Within r2SCAN+rVV10, CsVTe2 (P4222) is found to have a net spin moment of 0.5 μ_B/atom.
Cs3CuS2 (R-3c) was studied in r2SCAN+rVV10, where its net spin moment equals 0.0 μ_B/atom.
Within r²SCAN, cesium metaphosphate (P21/c) is found to have a net spin moment of 0.0 μ_B/atom.
NaCl-type copper(I) bromide was studied in HSEsol, where its net spin moment equals 0.0 μ_B/atom.
Within r2SCAN+rVV10, ZnSeO3·H2O (P21/c) is found to have a net spin moment of 0.0 μ_B/atom.
AgIrF6 (P42/mcm) was studied in PBE, where its net spin moment equals 0.2 μ_B/atom.
Cd2OS (I-42d) was studied in HSE06, where its net spin moment equals 0.0 μ_B/atom.
Cs4CuO4 (P-43m) was studied in r²SCAN, where its net spin moment equals 0.0 μ_B/atom.
BaAu2SnS4 (I222) was studied in HSEsol, where its net spin moment equals 0.0 μ_B/atom.
CrV2O7 (C2) was studied in r²SCAN, where its net spin moment equals 0.2 μ_B/atom.
Within r²SCAN, Sc2Co3Ni (R-3m) is found to have a net spin moment of 0.5 μ_B/atom.
Cs3RbBr4 (R-3m) was studied in HSEsol, where its net spin moment equals 0.0 μ_B/atom.
Within r²SCAN, BeGa2O4 (Pm) is found to have a net spin moment of 0.0 μ_B/atom.
Ta4W5Sn (R-3m) was studied in r²SCAN, where its net spin moment equals 0.0 μ_B/atom.
Hf2RhCu (Fm-3m) was studied in r²SCAN, where its net spin moment equals 0.0 μ_B/atom.
Within HSE06, calcium tantalum oxynitride (Cc) is found to have a net spin moment of 0.0 μ_B/atom.
thallium(I) fluoride (R-3) was studied in r2SCAN+rVV10, where its net spin moment equals 0.0 μ_B/atom.
Within HSE06, RbMg(CO3)F (P-6c2) is found to have a net spin moment of 0.0 μ_B/atom.
Ba3SiO3 (Cmce) was studied in r²SCAN, where its net spin moment equals 0.0 μ_B/atom.
LaCuSi (P-6m2) was studied in r²SCAN, where its net spin moment equals 0.0 μ_B/atom.
Within r2SCAN+U, Ce3AcTe2F8 (P3m1) (remark: the magnetic order is undecided) is found to have a net spin moment of 0.2 μ_B/atom.
Within r2SCAN+rVV10, Rb3NbSe2S2 (Fmm2) is found to have a net spin moment of 0.0 μ_B/atom.
Within r2SCAN+rVV10, Tl2Cd3Te4 (Ibam) is found to have a net spin moment of 0.0 μ_B/atom.
Ba2TaO3(BO3) (P21/m) was studied in r²SCAN, where its net spin moment equals 0.0 μ_B/atom.
Within PBE, Ru2FeSi (Fm-3m) is found to have a net spin moment of 1.0 μ_B/atom.
lithium orthoniobate (P21/m) was studied in r²SCAN, where its net spin moment equals 0.0 μ_B/atom.
Within r²SCAN, NaMoF4 (P21/c) is found to have a net spin moment of 0.0 μ_B/atom.
MoPt (Pmma) was studied in r2SCAN+D4, where its net spin moment equals 0.0 μ_B/atom.
CaMnFeGe2 (I-4m2) was studied in r²SCAN, where its net spin moment equals 0.0 μ_B/atom.
Ta2BC (Pmmn) was studied in r²SCAN, where its net spin moment equals 0.0 μ_B/atom.
Within r2SCAN+rVV10, NaAuF2 (R-3m) is found to have a net spin moment of 0.0 μ_B/atom.
ArCr2CF2 (P-3m1) was studied in r2SCAN+rVV10, where its net spin moment equals 0.0 μ_B/atom.